{"compound": "In6PAs3Sb2", "space_group": "Cm", "method": "DFT-PBEsol", "atomic volume [Å³ per atom]": 24.4}
{"compound": "Mg2TiGeO6", "space_group": "R3", "system": "-0.8% biaxial strain in the (0001) plane", "method": "MACE-MPA-0 (machine-learned potential)", "ΔE vs. the undeformed cell [meV atom⁻¹]": 1.644, "average of the two in-plane principal stresses (tension taken as positive) [GPa]": -3.200}